First-principles data

r2SCAN meta-GGA run on Ba2MgTeO6 in R-3m finished: elongation ratio of the Wulff shape = 1.48, flatness of the Wulff construction = 1, dominant facet family's share of the equilibrium crystal shape (ECS) area = 70 %, area-averaged γ of the equilibrium crystal shape (ECS) = 1.00 J m-2, E_form (5 nm NP) = -2.383 eV atom⁻¹, Wulff shape sphericity Ψ = 0.88